Relaxed structures from a DFT study of a free-standing 1.08 nm thick (0001) film of Os (P63/mmc); 5 atomic layers, with 7.7 N atoms/nm² adsorbed in an ordered layer on the top face

They can include metastable forms, forms that only their symmetry keeps from distorting, and reference structures, such as a clean host or a free molecule. Many lattices were held, and may come from another functional.

A film (1 N and 10 Os atoms), relaxed in PBEsol:
11
Lattice="4.1108 2.3734 0 -1.3703 2.3734 0 0 0 23.6" pbc="T T F"
Os 0.092 3.217 7.609
Os 2.817 3.208 7.604
Os 0.101 1.64 9.682
Os 1.468 4.011 9.676
Os 0.103 3.224 11.845
Os 2.838 3.22 11.808
Os 0.07 1.622 13.981
Os 1.479 4.018 13.984
Os 1.421 0.82 16.119
Os 2.603 3.085 16.214
N -1.291 2.419 17.228

A film (1 N and 10 Os atoms), relaxed in PBEsol:
11
Lattice="4.1108 2.3734 0 -1.3703 2.3734 0 0 0 23.6" pbc="T T F"
Os 1.354 0.815 7.571
Os 2.709 3.18 7.569
Os -0.028 1.599 9.639
Os 2.726 1.607 9.635
Os 1.348 0.811 11.757
Os 2.729 3.191 11.814
Os -0.015 1.607 13.975
Os 2.733 1.611 13.971
Os 1.307 0.787 16.073
Os 2.753 3.205 16.116
N 2.661 1.57 17.23

A film (1 N and 10 Os atoms), relaxed in r2SCAN:
11
Lattice="4.1108 2.3734 0 -1.3703 2.3734 0 0 0 23.6" pbc="T T F"
Os 1.354 0.815 7.549
Os 2.711 3.181 7.546
Os -0.027 1.6 9.625
Os 2.725 1.607 9.617
Os 1.35 0.812 11.751
Os 2.727 3.189 11.809
Os -0.017 1.606 13.985
Os 2.737 1.613 13.982
Os 1.307 0.788 16.09
Os 2.754 3.206 16.138
N 2.655 1.566 17.257
